Calculated properties

r2SCAN+U predicts that Dy2Co(SO4)2(TeO3)2 in P-1 has a mean Dy Bader volume of 13.2 Å^3, a mean Co Bader volume of 8.8 Å^3, a mean Te Bader volume of 19.2 Å^3, a mean S Bader volume of 3.5 Å^3 and a mean O Bader volume of 14.6 Å^3. r2SCAN predicts that La4NiGe3 in Pmm2 has a mean La Bader volume of 25.7 Å^3, a mean Ni Bader volume of 23.2 Å^3 and a mean Ge Bader volume of 28.0 Å^3. r2SCAN+rVV10 gives KNa2LiBr4 in Cmcm a mean K Bader volume of 22.1 Å^3, a mean Na Bader volume of 9.6 Å^3, a mean Li Bader volume of 3.6 Å^3 and a mean Br Bader volume of 43.4 Å^3. r2SCAN+rVV10 predicts that RbAg2AuSe2 in Pnnm has a mean Rb Bader volume of 27.1 Å^3, a mean Ag Bader volume of 22.7 Å^3, a mean Au Bader volume of 27.8 Å^3 and a mean Se Bader volume of 30.1 Å^3. r2SCAN+rVV10 gives RbCd2InCl6 in C2/c a mean Rb Bader volume of 27.5 Å^3, a mean Cd Bader volume of 18.1 Å^3, a mean In Bader volume of 28.0 Å^3 and a mean Cl Bader volume of 31.8 Å^3. r2SCAN+rVV10 gives thallium bismuth telluride in R-3m a mean Tl Bader volume of 31.4 Å^3, a mean Bi Bader volume of 27.1 Å^3 and a mean Te Bader volume of 40.1 Å^3. r2SCAN predicts that Sr3AgGa3 in C2/m has a mean Sr Bader volume of 22.3 Å^3, a mean Ag Bader volume of 29.7 Å^3 and a mean Ga Bader volume of 34.6 Å^3. r2SCAN predicts that hexagonal BaTiO3 in P63/mmc has a mean Ba Bader volume of 21.2 Å^3, a mean Ti Bader volume of 6.9 Å^3 and a mean O Bader volume of 12.7 Å^3. r2SCAN+rVV10 gives C4H10Cu2I2N2 in C2/c a mean N Bader volume of 10.2 Å^3, a mean H Bader volume of 5.9 Å^3, a mean Cu Bader volume of 13.9 Å^3, a mean C Bader volume of 7.6 Å^3 and a mean I Bader volume of 43.3 Å^3. r2SCAN predicts that CaGaB3O7 in Cmme has a mean Ca Bader volume of 12.1 Å^3, a mean Ga Bader volume of 7.0 Å^3, a mean B Bader volume of 1.2 Å^3 and a mean O Bader volume of 11.8 Å^3. r2SCAN gives NiSnOS in P-1 a mean Ni Bader volume of 10.8 Å^3, a mean Sn Bader volume of 21.4 Å^3, a mean O Bader volume of 13.3 Å^3 and a mean S Bader volume of 21.6 Å^3. r2SCAN predicts that Tl2SnF6 in P-3m1 has a mean Tl Bader volume of 27.2 Å^3, a mean Sn Bader volume of 9.2 Å^3 and a mean F Bader volume of 14.7 Å^3. r2SCAN+rVV10 gives C14H14FeO7 in P21 a mean Fe Bader volume of 9.0 Å^3, a mean H Bader volume of 6.4 Å^3, a mean C Bader volume of 8.5 Å^3 and a mean O Bader volume of 17.2 Å^3. r2SCAN+rVV10 gives InSnSb in P3m1 a mean In Bader volume of 25.8 Å^3, a mean Sn Bader volume of 28.0 Å^3 and a mean Sb Bader volume of 32.5 Å^3. r2SCAN predicts that TiPt3Zn2 in P-3m1 has a mean Ti Bader volume of 8.8 Å^3, a mean Pt Bader volume of 19.5 Å^3 and a mean Zn Bader volume of 10.4 Å^3. r2SCAN gives Ca2Ir4InSn3 in P-4m2 a mean Ca Bader volume of 14.3 Å^3, a mean Ir Bader volume of 26.6 Å^3, a mean In Bader volume of 18.5 Å^3 and a mean Sn Bader volume of 20.0 Å^3. r2SCAN predicts that pyrochlore holmium stannate has a mean Ho Bader volume of 13.1 Å^3, a mean Sn Bader volume of 9.9 Å^3 and a mean O Bader volume of 13.2 Å^3. r2SCAN gives CsY(CO3)2 in C2/c a mean Cs Bader volume of 32.1 Å^3, a mean Y Bader volume of 12.4 Å^3, a mean C Bader volume of 3.0 Å^3 and a mean O Bader volume of 15.3 Å^3. r2SCAN predicts that Pt3Cu2Zn4 in C2/m has a mean Pt Bader volume of 18.8 Å^3, a mean Cu Bader volume of 11.4 Å^3 and a mean Zn Bader volume of 11.0 Å^3. r2SCAN+rVV10 gives YBiTe in I4/mmm a mean Y Bader volume of 17.0 Å^3, a mean Bi Bader volume of 32.8 Å^3 and a mean Te Bader volume of 39.2 Å^3. r2SCAN predicts that BaCu6Sn2 in P4/mmm has a mean Ba Bader volume of 26.5 Å^3, a mean Cu Bader volume of 14.3 Å^3 and a mean Sn Bader volume of 26.9 Å^3. r2SCAN predicts that Sr2Ag3Au2 in C2/m has a mean Sr Bader volume of 19.2 Å^3, a mean Ag Bader volume of 23.7 Å^3 and a mean Au Bader volume of 28.5 Å^3. r2SCAN+U gives BaMo(AsO4)2 in P-3 a mean Ba Bader volume of 25.0 Å^3, a mean Mo Bader volume of 10.5 Å^3, a mean As Bader volume of 7.8 Å^3 and a mean O Bader volume of 15.4 Å^3. r2SCAN gives Ni7GeSb2P2 in I4/mmm a mean Ni Bader volume of 11.8 Å^3, a mean Ge Bader volume of 12.9 Å^3, a mean Sb Bader volume of 21.7 Å^3 and a mean P Bader volume of 17.4 Å^3.